Calculated properties

With PET-OMAD-S (machine-learned potential), we obtain for TaNbCSi (space group R3m) an enthalpy of formation of -0.51 eV/atom.
With DFT (r2SCAN), we obtain for Ba4PbTi5O15 (space group P4/mmm) (-0.5% uniaxial deformation along [110]) a cell volume per atom of 12.6 A^3/atom.